With DFT (LDA), we obtain for Hf3SnO8 (Amm2) a mean electron mass of 0.53 electron masses.

Calculations on Sr2ZrPbO6 (Fm-3m) (on the lattice of Ba2ZrPbO6) with DFT (PBE) yield a mean electron mass of 0.37 electron masses.